Crystal  Space group  System  Theory  Remark  Result
ordered AlSb0.75As0.25  No. 215  sulfur substituting for antimony, ordered alloy, chemical potentials referenced to the elemental phases  HSE  not checked against measurements  defect formation energy with EF halfway between the VBM and CBM -0.70 eV; energetically most favorable charge state, Fermi level halfway between VBM and CBM 1 e; formation energy E_f of the defect with charge +1 for a Fermi level at the top of the valence band -1.41 eV
ordered Mg0.75Cd0.25Te  No. 215  nickel substituting for magnesium, ordered alloy, chemical potentials referenced to the elemental phases  HSE  a hybrid suits this metal reservoir poorly; not checked against measurements  defect formation energy with EF halfway between the VBM and CBM 1.73 eV; energetically most favorable charge state, Fermi level halfway between VBM and CBM 0.00 e; formation energy E_f of the defect with charge 0 for a Fermi level at the top of the valence band 1.73 eV; formation energy E_f of the defect with charge -1 for a Fermi level at the top of the valence band 3.41 eV